Within HSE, fluorine incorporated on the oxygen sublattice (F_O) in orthorhombic BiB3O6 (site 4a at 0.21 0.31 0.54) (remark: further charges may be stable) is found to have a (+1/0) donor level above the valence band of 4.59 eV and a donor ionization energy (+1/0) of 0.78 eV.
Within HSE, a missing oxygen atom (v_O) in TlHCO2 [No. 52] is found to have a (+2/0) transition level above the valence band of 2.06 eV, a (+2/0) transition level below the conduction band of 2.35 eV, an acceptor ionization energy (0/-1) of 3.63 eV, a (0/-1) acceptor level below the conduction band of 0.78 eV, a (-1/-2) double acceptor level above the valence band of 3.95 eV and a (-1/-2) double acceptor level below the conduction band of 0.46 eV.
A missing sulfur atom (v_S) in BaS2 [No. 15] was studied in DD-RSH-CAM, where its (0/-4) transition level above the valence band equals 2.54 eV and its (0/-4) transition level below the conduction band equals 0.93 eV.
Fluorine incorporated on the oxygen sublattice (F_O) in Ba3(AsO4)2 [No. 166] (site 6c at 0 0 0.33) was studied in HSE, where its (+1/-1) transition level above the valence band equals 3.67 eV and its (+1/-1) transition level below the conduction band equals 2.61 eV.
Within DD-RSH-CAM, tin incorporated on the indium sublattice (Sn_In) in ordered In0.75Al0.25P [No. 215] is found to have a (+1/0) donor level above the valence band of 2.06 eV and a donor ionization energy (+1/0) of 0.02 eV.
Ni on Mg's site in karrooite (MgTi2O5) [Cmcm] was studied in r²SCAN with HSE06 band edges (remark: further charges may be stable), where its (+3/+2) triple donor level above the valence band equals 0.44 eV, its (+3/+2) triple donor level below the conduction band equals 4.04 eV, its (+2/+1) double donor level above the valence band equals 1.01 eV, its (+2/+1) double donor level below the conduction band equals 3.47 eV, its (+1/0) donor level above the valence band equals 1.76 eV and its donor ionization energy (+1/0) equals 2.72 eV.
Within r²SCAN with HSE06 band edges, oxygen incorporated on the arsenic sublattice (O_As) in ordered HgGeAs0.5P1.5 [No. 5] is found to have a (+1/0) donor level above the valence band of 0.49 eV and a donor ionization energy (+1/0) of 0.00 eV.
Antisite germanium on the copper sublattice (Ge_Cu) in orthorhombic Cu2CdGeS4 was studied in HSE (remark: further charges may be stable), where its (+1/0) donor level above the valence band equals 1.65 eV and its donor ionization energy (+1/0) equals 0.02 eV.
Fluorine incorporated on the sulfur sublattice (F_S) in NaLuS2 [No. 166] was studied in HSE (remark: further charges may be stable), where its (+1/0) donor level above the valence band equals 3.23 eV and its donor ionization energy (+1/0) equals 0.05 eV.
Antisite tellurium on the zinc sublattice (Te_Zn) in ordered ZnTe0.5Se0.5 [No. 115] was studied in r²SCAN+rVV10 with HSE06 band edges, where its (+2/+1) double donor level above the valence band equals 0.15 eV, its (+2/+1) double donor level below the conduction band equals 1.84 eV, its (+1/0) donor level above the valence band equals 0.57 eV, its donor ionization energy (+1/0) equals 1.42 eV, its acceptor ionization energy (0/-1) equals 1.45 eV and its (0/-1) acceptor level below the conduction band equals 0.53 eV.
Silicon incorporated on the gallium sublattice (Si_Ga) in ordered AgGa0.5Al0.5Te2 [No. 82] was studied in HSE (remark: further charges may be stable), where its (+1/-1) transition level above the valence band equals 1.32 eV and its (+1/-1) transition level below the conduction band equals 0.32 eV.
Within r²SCAN with HSE06 band edges, antisite tellurium on the zinc sublattice (Te_Zn) in Zn3TeS2 [No. 9] (site 4a at 0.04 0.4 0.03) is found to have a (-1/-2) double acceptor level above the valence band of 1.92 eV and a (-1/-2) double acceptor level below the conduction band of 0.66 eV.
Within HSE, phosphorus incorporated on the sulfur sublattice (P_S) in 3R β-CuSCN is found to have an acceptor ionization energy (0/-1) of 1.03 eV and a (0/-1) acceptor level below the conduction band of 2.39 eV.
Gallium incorporated on the titanium sublattice (Ga_Ti) in Al4TiO8 [No. 12] was studied in r²SCAN with HSE06 band edges (remark: further charges may be stable), where its acceptor ionization energy (0/-1) equals 1.60 eV and its (0/-1) acceptor level below the conduction band equals 2.57 eV.
Cl on Te's site next to interstitial H in zinc-blende CdTe [F-43m] was studied in r²SCAN, where its (+2/0) transition level above the valence band equals 0.28 eV.
Nitrogen incorporated on the selenium sublattice (N_Se) in defect chalcopyrite HgAl2Se4 [No. 82] was studied in HSE (remark: further charges may be stable), where its acceptor ionization energy (0/-1) equals 0.79 eV and its (0/-1) acceptor level below the conduction band equals 1.62 eV.